Simulation summary

r2SCAN predicts that interstitial C near the interface of SiO2 on 4H-SiC(1-100) (1.0 Å into the amorphous SiO2 from interface 1, bonded to 1 C + 1 O at charge +2, bonded to 1 O at charge -2) (remark: one site in one model; one charge is only metastable; includes a wider rearrangement of the stack; its rebonding leaves an atom further out short of a bond; the same calculation in HSE06 missed its lab check) has an ε(+2/+1) − E_VBM, 4H-SiC of -0.77 eV and an ε(-1/-2) − E_VBM, 4H-SiC of 2.99 eV.